| Formula | Case | Method | Remark | O 1s core ionization energy (relative to the vacuum level of the surface with no adsorbate, calibrated using one experimental peak) [eV] | O 1s core-level shift with respect to the substrate line [eV] |
|---|---|---|---|---|---|
| pristine (0001) facet of α-phase Al2O3 | surface O atom (bonded to H and 3 Al; 0.1 Å below the adsorbate-free surface's top heavy atom) beside reacted HF (split into F (on Al) and H (on O)), adsorbed at an areal density of 0.73/nm² | HSE06 ΔSCF on r²SCAN+rVV10 geometries | its lab check passed, but had no case like this; other products may be lower | 537.92 | 2.68 |
| dried a-SiO2 slab with a free OH coverage of 1.4 nm⁻² and strained Si exposed at the surface | surface O atom (bonded to 2 Si, and to B of the adsorbate; 1.4 Å below the adsorbate-free surface's top heavy atom) beside intact adsorbed BF3, adsorbed at an areal density of 0.69/nm² | HSE06 ΔSCF on r²SCAN+rVV10 geometries | its lab check passed, but had no case like this; one small patch, and a learned potential made the glass; the surface is metastable, as it has a lower form; at best metastable, as a reacted form is lower | 538.14 | -0.01 |
| F-terminated amorphous HfO2 (6.7 F nm⁻²) | surface O atom (bonded to Hf, and to Mo of the adsorbate; 2.2 Å below the adsorbate-free surface's top heavy atom) beside reacted MoO2Cl2 (split into ClMoO2 (on Hf and O) and Cl (on Hf)), adsorbed at an areal density of 0.84/nm² | HSE06 ΔSCF on r²SCAN+rVV10 geometries | its lab check passed, but had no case like this; one small patch, and a learned potential made the glass; the surface is metastable, as it has a lower form; other products may be lower | 537.22 | 1.60 |